Hf2TaC3 [Pnma], Ga interstitial defect | r²SCAN | difference in total cell magnetic moment (with minus without one interstitial Ga atom): 0.00 μB
zinc-blende SiC, O substituting for C | the study of a defect in HSE06 (with r2SCAN's lattice and size correction) | HSE06 donor charge transition level below the conduction band minimum: 0.04 eV | deepest defect level from the nearest band edge (HSE06): 0.38 eV
Zn2Ta2O7 [C2/m] | HSE | calculated Eg^dir: 5.28 eV
(3 3 1)-oriented NaBC4N4 surface [Fd-3m] | r²SCAN | surface energy per unit area: 0.2 J/m²
Ca4Ni3(CN)2C [C2/m] | r²SCAN | magnetization M: 0.0 Bohr magnetons per atom
Mg2ZnO3 [Immm] | r²SCAN | minimum eigenvalue of the hole effective-mass tensor: 0.88 mₑ | hole effective mass in the heaviest direction: 8.91 mₑ | splitting between the spin-up and spin-down valence band maxima: 0.00 eV | energy separation between the highest and second-highest valence bands at the VBM k-point: 0.67 eV
Pt5SiSb [P4/mmm], (102) surface | r²SCAN | surface energy per unit area: 1.1 J/m²
Sr4Ga6O13 [Iba2] | HSE06 with spin-orbit coupling where it matters, over all directions | effective mass of electrons: 0.33 mₑ
LiAu3Ga [P21/m], neutral missing Ga atom | r²SCAN | total magnetic moment change ΔM upon vacancy formation: 0.00 μB
Si2TeS [Pmc21] | r2SCAN+D4 | mass density: 3.96 g/cc | decomposition energy (negative if stable): 434 meV atom⁻¹ | D(EF): 0.13 per eV per atom
Hf4NbC5 [R-3m], single hydrogen impurity atom | r²SCAN | ΔH_sol(H on C site): 0.03 eV | enthalpy of solution of H substituting for C at the solubility limit: 0.29 eV | relaxation volume of H on the C site: 0.9 Å^3
BiSe2 [C2/m] | r2SCAN+D4 | energy cost of exfoliation per unit area (ΔE_exf): 21.7 meV Å⁻² | E_exf (no vdW term): 10.0 meV Å⁻²